MgMnB4 (Pbam, No. 55) | r2SCAN | density: 3.90 g/cm³ | energy above competing phases: -5 meV/atom | cohesive energy: 5.25 eV/atom | states at Fermi level: 0.11 per eV per atom